The (112̄0) facet of HfTaNb (space group No. 156) (film 4.7 angstroms in thickness) was studied in DFT-r2SCAN, where its electron work function equals 4.39 eV.

Within HLE17, the (112̄0) facet of PtPd (space group No. 187) (film 6.8 angstroms in thickness) is found to have an electron work function of 5.72 eV.

The (110) surface of Fe4Pd5 (space group I4/mmm) (11.3 Å film) was studied in DFT-PBEsol, where its electron work function equals 4.68 eV.

The (11-20) surface of CaZnGe (space group P-6m2) (8.4 Å film) was studied in DFT (LDA), where its electron work function equals 3.40 eV.

Within r2SCAN+rVV10, the (010) facet of NbW (space group No. 65) (film 6.8 angstroms in thickness) is found to have an electron work function of 4.83 eV.

Within OFR2, the (110) facet of Ti₃GaC (space group No. 12) (film 11.8 angstroms in thickness) is found to have an electron work function of 3.05 eV.

Within HSEsol, the (110) surface of Fe5WSi4 (space group P4/mmm) (5.8 Å film) is found to have an electron work function of 4.85 eV.

The (110) facet of RuFeAl₂ (space group No. 225) (film 8.3 angstroms in thickness) was studied in DFT-r2SCAN (remark: doubtful), where its electron work function equals 4.72 eV.

The (001) facet of Sc₂TaNbGe₂ (space group No. 115) (film 22.1 angstroms in thickness) was studied in DFT-PBEsol, where its electron work function equals 2.72 eV.

Within DFT-HSE06, the (110) facet of Nb₃Ru₄Al (space group No. 123) (film 8.7 angstroms in thickness) is found to have an electron work function of 4.54 eV.

Within DFT-r2SCAN, the (010) facet of Ca₂Mg₃Au₂Ga (space group No. 8) (film 6.5 angstroms in thickness) is found to have an electron work function of 3.27 eV.

The (101̄0) facet of Zr₃Mn₃Ge₂Si (space group No. 189) (film 17.0 angstroms in thickness) was studied in DFT-HSE06 (remark: doubtful), where its electron work function equals 3.51 eV.